Calculated properties

According to HSE06 on r²SCAN geometries (VASP), O_Sb at the (110) APB in gallium antimonide (F-43m) (q = +1, with respect to the same defect in the bulk) (remark: not checked against measurements; the charge may not stay on the guest; may be too low, as whole planes slid) has an E_site at d = 1.2 Å from the fault center (neighbors: 3 Ga, 1 Sb) of 0.406 eV and an E_seg (3.2 Å from the fault midplane, coordinated by 4 Ga) of -0.072 eV.